DFT results

4H-SiC (space group P63mc), Ta on Si's site, 4H polytype, quasi-cubic (k) Si site, charge +1, no free-carrier scattering, 1e20 defects/cm³ by PBEsol (partly with r2SCAN force constants) + T-matrix and Boltzmann transport (remark: the same calculation in r2SCAN missed its lab check on dopants that give free carriers; the defect's scattering is probably a little low; from a small supercell, whose images affect the defect strongly) => lattice thermal conductivity at 300 K (perpendicular to c) 131 W/(m K), lattice thermal conductivity at 300 K (along c) 114 W/(m K)